First-principles data

At the ωB97X-D3(BJ) level, the transition state of the gas-phase protolysis Pt(CH3)3Cp + HBr → Pt(CH3)2CpBr + CH4 (spin multiplicity 1, reaction step 1/2) shows a r(Pt–C) of the scissile bond of 2.25 angstrom, a platinum-carbon bond order from Mayer analysis for the bond that the reaction breaks of 0.57, a r(H–Br) of the scissile bond of 1.99 angstrom, a hydrogen-bromine bond order from Mayer analysis for the bond that the reaction breaks of 0.40, a r_Pt–Br (bond formed during the reaction) of 3.47 angstrom and a platinum-bromine bond order from Mayer analysis for the bond that the reaction forms of 0.12. According to ωB97X-D3(BJ), the transition state of the gas-phase protolysis Pt(CH3)2CpF + HF → Pt(CH3)CpF2 + CH4 (on the singlet surface) has a d(Pt–C) of the breaking bond of 2.23 angstrom, a breaking-bond Pt-C MBO of 0.57, a d(H–F) of the breaking bond of 1.38 angstrom, a breaking-bond H-F MBO of 0.26, an incipient Pt–F bond distance of 2.13 angstrom and a Mayer's bond order for the nascent platinum-fluorine bond of 0.37.